Li₃AgPb₄Te₄F₄ (space group I4̄2m) | HSE06 | mass density 7.216 g/cm3 | average nearest-neighbor distance ⟨dNN⟩ 2.671 Å | a-axis length 6.049 Å | c-axis lattice parameter 19.42 Å | average distance between Ag and its 8 nearest neighbours 2.932 Å | average distance between Li and its 8 nearest neighbours 2.905 Å
Sr2SiF8 (space group C2/m), (001) surface, 13.1 Å film | vdW-DF3-opt2 | conduction band minimum below the vacuum level 1.36 eV
(100)-oriented VNi₃ surface (space group Pmmn), 6.1 Å film | PBEsol | electron work function 5.07 eV
AgCu₂ (space group P3₁12) | MACE-MPA-0 (machine-learned potential) | min. optical phonon freq. at Γ (imag. as negative) 64.47 cm^-1